BaSc<sub>2</sub>Se<sub>4</sub> (space group Pnma), (100)-oriented surface by r2SCAN → ionisation energy 3.63 eV
Li<sub>3</sub>PSe<sub>4</sub> (space group Pmn2<sub>1</sub>), (110)-oriented surface by r2SCAN → ionisation energy 5.77 eV
monoclinic LaTaO<sub>4</sub>, (100)-oriented surface by r2SCAN → ionisation energy 6.27 eV
W(NH3)O3 (space group Pc), (010) surface by r²SCAN+rVV10 → ionisation energy 7.59 eV
Sr<sub>2</sub>InMoO<sub>5</sub>N (space group Cmc2<sub>1</sub>), (110)-oriented surface by r2SCAN → ionisation energy 5.17 eV
CaSnSe<sub>2</sub> (space group P4/mmm), (110)-oriented surface by r²SCAN+rVV10 → ionisation energy 3.58 eV
rock-salt MgTe, (100)-oriented surface by r2SCAN → ionisation energy 5.17 eV
SnIrBr<sub>5</sub> (space group C2/m), (021)-oriented surface by r2SCAN → ionisation energy 5.90 eV
Ca4GeSe5 (space group P21/m), (001) surface by r²SCAN+rVV10 → ionisation energy 5.26 eV
Tl<sub>2</sub>CuVTe<sub>4</sub> (space group Fddd), (001)-oriented surface by r²SCAN+rVV10 → ionisation energy 5.03 eV
AgPN<sub>2</sub> (space group I-42d), (100)-oriented surface by r2SCAN → ionisation energy 5.48 eV
La3AgSb2Te2 (space group Cc), (010) surface by r²SCAN+rVV10 → ionisation energy 4.39 eV
RbKBa3Hf2O5ClF5 (space group P4/nmm), (001) surface by r²SCAN+rVV10 → ionisation energy 4.99 eV
KAlSi<sub>3</sub>CS<sub>6</sub> (space group R3m), (11-20)-oriented surface by r²SCAN+rVV10 → ionisation energy 5.26 eV
MgAl<sub>2</sub>GeAs<sub>4</sub> (space group Pmn2<sub>1</sub>), (010)-oriented surface by r²SCAN+rVV10 → ionisation energy 5.55 eV
CdBeS<sub>2</sub> (space group I-42d), (102)-oriented surface by r²SCAN+rVV10 → ionisation energy 6.51 eV
Cs<sub>2</sub>SiP<sub>2</sub> (space group Ibam), (010)-oriented surface by r²SCAN+rVV10 → ionisation energy 1.98 eV
Li4NH (space group I41/a), (112) surface by r2SCAN → ionisation energy 2.99 eV
Tl<sub>3</sub>AsSe<sub>3</sub> (space group R3m), (11-20)-oriented surface by r²SCAN+rVV10 → ionisation energy 5.51 eV
ordered MgTe<sub>0.2</sub>Se<sub>0.6</sub>S<sub>0.2</sub> (space group P2<sub>1</sub>), (10-1)-oriented surface by r2SCAN → ionisation energy 6.39 eV
defect chalcopyrite CdAl<sub>2</sub>Te<sub>4</sub>, (100)-oriented surface by r²SCAN+rVV10 → ionisation energy 5.61 eV
ordered B<sub>2</sub>Se<sub>1.5</sub>S<sub>1.5</sub> (space group P-62c), (0001)-oriented surface by r²SCAN+rVV10 → ionisation energy 6.36 eV
ordered In<sub>0.5</sub>Ga<sub>0.5</sub>S (space group Pmn2<sub>1</sub>), (010)-oriented surface by r²SCAN+rVV10 → ionisation energy 6.53 eV
ZnAlAsS (space group R3m), (11-20)-oriented surface by r²SCAN+rVV10 → ionisation energy 5.75 eV
CsCuZrS<sub>3</sub> (space group Cmcm), (010)-oriented surface by r2SCAN → ionisation energy 1.67 eV
Sr3TeSe2 (space group P-3m1), (01-12) surface by r²SCAN+rVV10 → ionisation energy 4.48 eV
Ni<sub>6</sub>O<sub>5</sub>(O<sub>2</sub>) (space group P-3m1), (0001)-oriented surface by r²SCAN+U → ionisation energy 6.81 eV
Sr<sub>4</sub>LaAsSe<sub>4</sub> (space group I4/m), (001)-oriented surface by r²SCAN+rVV10 → ionisation energy 4.02 eV
ZnMoTeO<sub>6</sub> (space group P2<sub>1</sub>2<sub>1</sub>2), (001)-oriented surface by r²SCAN+D4 → ionisation energy 8.14 eV
CuP<sub>2</sub>O<sub>6</sub> (space group C2/c), (110)-oriented surface by r²SCAN+U+rVV10 → ionisation energy 7.47 eV
HgAs<sub>2</sub>O<sub>6</sub> (space group P-31m), (10-12)-oriented surface by r²SCAN+rVV10 → ionisation energy 7.62 eV
K2InGaS4 (space group C2/c), (001) surface by r2SCAN → ionisation energy 5.73 eV